DFT results

Within r²SCAN, harmonic, delafossite copper gallium oxide (element: Cu) is found to have a root-mean-square displacement of Cu along one axis at 298 K by r2SCAN of 0.098 Å.